Simulation summary

α-cristobalite SiO2(101) with 4.9 single silanols per nm², band of the C-C stretch of CH bonded to two C and Hf (the higher in wavenumber of 2 such; 4 modes per cell) at the reacting site after the step O-H* + HfCp2Me2 → O-Hf(C5H5)2Me* + CH4, 1.6 nm² cell by rev-vdW-DF2 (remark: not checked against measurements; the product may have lower forms) => out-of-plane IR intensity per cell 0.9 km/mol